Simulation summary

triclinic TiSn3S5Se3 [P1], neutral S vacancy (site 3 of 5), 24-atom cell, from the pure elements | optB88-vdW (remark: doubtful: it includes the strain energy of another functional's geometry) | defect formation energy: 1.7 eV
triclinic Sn6As2Se3S [P-1], neutral As vacancy, 36-atom cell, from the pure elements | DFT-PBEsol | defect formation energy: 0.5 eV
Rb4MnBr6 [R-3c], neutral O interstitial, 44-atom cell, from the pure elements | DFT-PBEsol | defect formation energy: 0.4 eV
cubic Ba2IrMnO6 [Fm-3m], neutral Ir vacancy, 40-atom cell, from the pure elements | DFT-HSE06 (remark: doubtful: it includes the strain energy of another functional's geometry) | defect formation energy: 3.8 eV
monoclinic Mg3In2SnO8 [Cm], neutral O vacancy (site 2 of 8), 28-atom cell, from the pure elements | r2SCAN+D3(BJ)-ATM | defect formation energy: 4.9 eV
cubic CrFe4Rh [F-43m], neutral Fe on the Rh site, 24-atom cell, from the pure elements | DFT-r2SCAN (remark: doubtful) | defect formation energy: 0.7 eV
monoclinic ScVO4 [P2/c], neutral vanadium on the Sc site, 48-atom cell, from the pure elements | DFT-PBEsol | defect formation energy: 3.8 eV
monoclinic PdAgCu4Sn2 [Pm], neutral Pd on the Ag site, 32-atom cell, from the pure elements | PET-OMat-S (machine-learned potential) | defect formation energy: -0.8 eV
tetragonal ZrCuSiP [P4/nmm], neutral Zr vacancy, 32-atom cell, from the pure elements | DFT (LDA) (remark: doubtful: it includes the strain energy of another functional's geometry) | defect formation energy: 5.1 eV
orthorhombic Mg3ZrPt2 [Pmc21], neutral Mg vacancy (next to 8 Mg, 5 Pt and 2 Zr), 24-atom cell, from the pure elements | PET-OMat-S (machine-learned potential) | defect formation energy: 1.9 eV
tetragonal Ba2Pt3PdZn4 [P-4m2], neutral Zn vacancy (site 3 of 3), 30-atom cell, from the pure elements | vdW-DF (remark: doubtful: it includes the strain energy of another functional's geometry) | defect formation energy: 0.9 eV
orthorhombic Nb3Mo13 [Amm2], neutral Mo vacancy (site 5 of 7), 32-atom cell, Mo-rich | DFT-r2SCAN | defect formation energy: 3.4 eV
triclinic Hf2Ta3Mo3C8 [P1], neutral Ta on the Hf site (site 1 of 2), 32-atom cell, from the pure elements | DFT-HSE06 (remark: doubtful: it includes the strain energy of another functional's geometry) | defect formation energy: 0.6 eV
monoclinic K2ZnTe2 [C2/c], neutral Cu at an interstitial site, 30-atom cell, from the pure elements | DFT-HSE06 (remark: doubtful: it includes the strain energy of another functional's geometry) | defect formation energy: 2.1 eV
In3Ga3P2As4 [P1], neutral As vacancy (site 3 of 4), 24-atom cell, from the pure elements | DFT (LDA) (remark: doubtful: it includes the strain energy of another functional's geometry) | defect formation energy: 2.2 eV
hexagonal Mg6CoSn2 [P-62m], neutral Sn on the Mg site (13-fold site), 27-atom cell, from the pure elements | vdW-DF-cx (remark: doubtful: it includes the strain energy of another functional's geometry) | defect formation energy: 0.1 eV
Cu7GaAl4 [P-1], neutral Ga-on-Al antisite (next to 4 Al and 8 Cu), 24-atom cell, from the pure elements | OFR2 (remark: doubtful: it includes the strain energy of another functional's geometry) | defect formation energy: 0.3 eV
monoclinic Hf2SnGeO8 [C2/m], neutral Hf vacancy, 36-atom cell, from the pure elements | DFT-r2SCAN | defect formation energy: 17.5 eV
cubic Nb3Pd [Pm-3n], neutral H at an interstitial site, 32-atom cell, Nb-rich | DFT-r2SCAN | defect formation energy: -0.1 eV
monoclinic In4Ga3AlP8 [Pm], neutral In vacancy (site 1 of 4), 32-atom cell, from the pure elements | BLYP (remark: doubtful: it includes the strain energy of another functional's geometry) | defect formation energy: 2.9 eV
NbCoP [P31m], neutral Nb vacancy, 27-atom cell, from the pure elements | DFT-HSE06 (remark: doubtful: it includes the strain energy of another functional's geometry) | defect formation energy: 2.1 eV
HfIr6Si4 [P-6m2], neutral Hf-on-Ir antisite (12-fold site), 33-atom cell, from the pure elements | r2SCAN-L (remark: doubtful: it includes the strain energy of another functional's geometry) | defect formation energy: 1.8 eV
Pd5Se8 [I-4m2], neutral Se vacancy (3-fold site), 26-atom cell, Pd-rich | OFR2 (remark: doubtful: it includes the strain energy of another functional's geometry) | defect formation energy: 0.5 eV
cubic CoIn2O4 [Fd-3m], neutral In vacancy, 28-atom cell, from the pure elements | DFT-PBEsol | defect formation energy: 3.1 eV
tetragonal LaMn2BSi2 [P4/mmm], neutral Si on the Mn site, 24-atom cell, from the pure elements | DFT-r2SCAN (remark: doubtful: the result may owe much to the strain of another method's geometry) | defect formation energy: 2.0 eV
VMnNi14 [P4/mmm], neutral H interstitial, 32-atom cell, from the pure elements | DFT-PBEsol | defect formation energy: -0.2 eV
monoclinic HfTi2VO8 [Cm], neutral O vacancy (site 3 of 8), 36-atom cell, from the pure elements | DFT-HSE06 | defect formation energy: 4.1 eV
tetragonal Ba2MgAu4Zn3 [P-4m2], neutral Ba vacancy, 30-atom cell, from the pure elements | DFT-HSE06 (remark: doubtful: it includes the strain energy of another functional's geometry) | defect formation energy: 2.8 eV
Sc3Pd2Zn7 [C2/m], neutral Sc vacancy (15-fold site), 36-atom cell, from the pure elements | PET-MAD-S 1.6 (machine-learned potential) | defect formation energy: 1.8 eV
orthorhombic MgCdZn2Se4 [Pmm2], neutral Zn on the Cd site, 32-atom cell, from the pure elements | r2SCAN+D4 | defect formation energy: -0.2 eV
tetragonal La2Zn3GaGe4 [P-4m2], neutral Ga on the Ge site (site 2 of 3), 30-atom cell, from the pure elements | DFT-HSE06 (remark: doubtful: it includes the strain energy of another functional's geometry) | defect formation energy: -0.3 eV
Ga6NP3As2 [P1], neutral N-on-P antisite (site 2 of 3), 24-atom cell, from the pure elements | MACE-MPA-0 (machine-learned potential) | defect formation energy: 1.3 eV